- W (110), bare, reaction Hf(NMe2)4 → C8H23HfN4* + H* (by C-H scission; Hf(NMe2)4 = tetrakis(dimethylamido)hafnium) at a full inhibitor layer of butanoic acid (bound by nPrCOOH → C4H7O* + O* + ½ H2; 4.0 per nm²), 1.48 nm² supercell: r2SCAN+rVV10 (remark: an unconfirmed saddle) Bader partial charge on the reacting W atom in the transition-state structure 0.79 e, Bader partial charge on the reacting C atom in the transition-state structure 0.54 e, Bader partial charge on the reacting H atom in the transition-state structure -0.29 e